First-principles data

compound  system  functional  remark  E_des of the etch product [eV]
am-Al2O3 with 7.2 F per nm² of surface  reaction Al(hfac)3* → Al vacancy + Al(hfac)3(g) at a top Al atom (originally bonded to 2 O and 2 F), 1.11 nm² cell  r2SCAN+rVV10  not checked against measurements; a state may be metastable; crowded by its periodic images; one patch of a glass that a learned potential made; the surface is metastable, as it has a lower form  1.77
bare a-HfO2  reaction Hf(CH3COO)4* + 4 H* (on O) → Hf vacancy holding 4 H + Hf(CH3COO)4(g) at a top Hf atom (originally bonded to 5 O), 1.19 nm² cell  rev-vdW-DF2//r2SCAN+rVV10  not checked against measurements; a state may be metastable; crowded by its periodic images; one patch of a glass that a learned potential made  2.95
fivefold-coordinated site on the α-AlF3 (01-12) surface  reaction Al(CH3)* + 2 F* → Al vacancy + AlF2(CH3)(g) at a top Al atom (originally bonded to 5 F), 1.92 nm² cell  ωB97M-V//r2SCAN+rVV10  not checked against measurements; a state may be metastable  4.36